Within RPBE-D3(0) on r2SCAN+rVV10 geometries, one Ar atom on free-standing graphene with a four-atom hole (one C and its three neighbours) (remark: r2SCAN+rVV10 missed its lab check on the few such cases measured; assumes that the spin changes freely; partly strain, at r2SCAN+rVV10's lattice constant) is found to have a barrier to pass through the sheet from its physisorption well of 5.95 eV.